DFT results

hexagonal YZrCu₂Ga₂ (P6̄m2, no. 187) by r2SCAN meta-GGA → log moment slope with log volume 0.25, hydrostatic bulk modulus 102 GPa
MnCu4Sn (F-43m) by r2SCAN meta-GGA → log moment slope with log volume 0.27, hydrostatic bulk modulus 126 GPa